Computed values

Mg2Ir5AlB2 (P4/mbm), (210) surface
functional: r2SCAN meta-GGA
surface energy σ: 2.28 J/m²

Cd₂TeSe (P4̄m2), carriers: electrons
functional: HSE06 hybrid DFT
smallest HSE06 direct gap between the first and second conduction bands near the band edge (up to 5 eV): 2.21 eV

Ce3Al4Si6 (P-3m1), (10-13) surface
functional: r2SCAN meta-GGA
r2SCAN molecular adsorption energy of H₂: -0.15 eV

Zr₃GaO (130) surface (Cmcm)
functional: r2SCAN meta-GGA
remark: on (130), next to Zr
ΔE‡_diss(H₂*, r²SCAN): 0.09 eV
r2SCAN transition-state energy for H₂ dissociation: -0.39 eV